Calculated properties

Crystal, Functional, Remark, Valence offset (film less substrate) [eV], Conduction offset (film less substrate) [eV]
"ZnSe(110) on an AlInP2(112) [zincblende (110)] substrate, fit 2", r²SCAN+rVV10 with dielectric-dependent hybrid r²SCAN band edges, not checked against measurements, -0.43, -0.06
tetragonal PbTiO3(100) on a RbAu(110) substrate, r²SCAN+rVV10 with HSE06 band edges, -, -2.34, 0.33
LuNiSb(100) on a GdInO3(10-10) substrate, r²SCAN+rVV10 with HSE06 band edges, 4f levels left out, 3.42, 0.22
Pnma BaBr2(001) on P63/mmc MoSe2(0001), r²SCAN+rVV10 with HSE06 band edges, -, -1.09, 2.70
P63/mmc MoSe2(0001) on I4/mcm BaTe2(100), r²SCAN+rVV10 with HSE06 band edges, -, -0.96, -0.63
"GaSb(110) on a CdZnTe2(100) [zincblende (110)] substrate, fit 3", r²SCAN+rVV10, this method missed its lab check, 0.67, -0.16
SiC2N4(111) on a Sr3V2O8(0001) substrate, r²SCAN+rVV10 with HSE06 band edges, -, 1.67, 2.00
BeO(10-10) on a MnPS3(001) substrate, r²SCAN+rVV10 with HSE06 band edges, -, -1.73, 4.87
Sm2O2Te(102) on a SrTiO3(100) substrate, r²SCAN+rVV10 with HSE06 band edges, 4f levels left out, 2.49, 1.18
F-43m AlP(110) on R-3 NaBiO3(0001), r²SCAN+rVV10 with HSE06 band edges, -, 1.03, 0.67
I-42d ZnGeP2(110) on I-42d ZnSiAs2(110), r²SCAN+rVV10 with HSE06 band edges, not checked against measurements, -0.25, -0.08
I4/mmm Sr3Ti2O7(001) on I4/mmm BaO2(001), r²SCAN+rVV10 with HSE06 band edges, -, 0.16, -0.24
AlAs(110) on a HfSe2(0001) substrate, r²SCAN+rVV10 with HSE06 band edges, -, 0.09, 1.07
trigonal Si3N4(10-10) on a monoclinic Ga2O3(100) substrate, r²SCAN+rVV10 with HSE06 band edges, -, 1.82, 3.80
SnO(001) on a CuAlTe2(001) substrate, r²SCAN+rVV10 with HSE06 band edges, -, 1.05, -0.82
Pca21 Bi2MoO6(120) on Cmcm InPO4(010), r²SCAN+rVV10 with HSE06 band edges, -, 1.98, 0.50
TlSe(211) on a CuRhO2(01-12) substrate, r²SCAN+rVV10 with HSE06 band edges, -, 0.40, -1.37
KI(100) on a MgGeP2(100) substrate, r²SCAN+rVV10 with HSE06 band edges, -, -1.69, 0.94
P-3m1 CaMg2As2(0001) on Pbca HfO2(010), r²SCAN+rVV10 with HSE06 band edges, -, 4.14, -0.03
"InGaP2(112) [zincblende (110)] on an InGaAs2(112) [zincblende (110)] substrate, fit 2", r²SCAN+rVV10 with HSE06 band edges, not checked against measurements, -0.51, 0.71
"cubic CdS(110) on an AlInP2(112) [zincblende (110)] substrate, fit 2", HSE06, not checked against measurements, -0.83, -0.91
"CuGaTe2(110) on a CuAlTe2(110) substrate, fit 3", r²SCAN+rVV10 with HSE06 band edges, this method missed its lab check, 0.31, -0.60
LuVO4(100) on a HfS2(0001) substrate, r²SCAN+rVV10 with HSE06 band edges, -, -1.51, 1.06
KI(110) on an InP(110) substrate, r²SCAN+rVV10 with HSE06 band edges, -, -1.87, 1.46
Ba3P4(010) on a SrZn2P2(10-11) substrate, r²SCAN+rVV10 with HSE06 band edges, -, -0.27, -0.64
SrBr2(100) on a SrGa2Te4(110) substrate, r²SCAN+rVV10 with HSE06 band edges, -, -1.98, 2.68
CuPN2(101) on a Cu2CdSiTe4(001) substrate, r²SCAN+rVV10 with HSE06 band edges, -, -0.89, 1.26
La2Zr2O7(110) on a Lu2WO6(001) substrate, r²SCAN+rVV10 with HSE06 band edges, -, 0.50, 1.31
ZnTe(110) on an AlSb(110) substrate, r²SCAN+rVV10 with HSE06 band edges, -, -0.38, 0.10
ScTaO4(110) on a cubic CdSe(110) substrate, r²SCAN+rVV10 with HSE06 band edges, -, -2.26, 2.14
InTaO4(110) on a Gd2O3(110) substrate, r²SCAN+rVV10 with HSE06 band edges, 4f levels left out, -0.45, -0.48
P-43m Cu3NbS4(110) on Cmc21 Ge2ON2(110), r²SCAN+rVV10 with HSE06 band edges, -, 1.20, -0.68